Calculated properties

Mn diffusion along the Σ19 (331)[1-10] symmetric tilt grain boundary in fcc Cu; RPBE (remark: the same calculation in r2SCAN missed its lab check); E_m(Mn_Cu–V_Cu) along [1-10]: 0.64 eV; E_m(Mn_Cu–V_Cu) along [11-6]: 0.83 eV; migration activation energy E_m of interstitial(cy) Mn parallel to [1-10]: 0.65 eV; migration activation energy E_m of interstitial(cy) Mn parallel to [11-6]: 0.90 eV